Calculated properties

Crystal; Symmetry; Case; Functional; Remark; Mean electron effective mass [electron masses]; observed
MgZnSe2; Cm; uniaxial [001] strain of -2.4%; PBEsol; -; 0.14; -
Hf2N2O; I4/mmm; -; r2SCAN; doubtful; 0.34; -
Ta2NbVO10; Pm; (001) plane strained biaxially by -1.6%; r2SCAN; doubtful; 2.54; -
W2SSe2Te; Cm; -; rev-vdW-DF2; -; 0.49; -
CdZn3Te4; P3m1; -; PBEsol; -; 0.08; -
BiPO4; Cmcm; -; LDA; -; 0.54; -
4H-silicon carbide; P6_3mc; +2% (0001) biaxial strain, out-of-plane dimension fixed; LDA; doubtful: the result may have an error that comes from the set-up or the analysis; 0.34; unstrained SiC (4H, P63mc): electron mass = 0.4 m_e (per valley with 3 valleys, used for Richardson constant on (0001))
LaBiAl2O6; I-42m; -; PBEsol; -; 0.29; -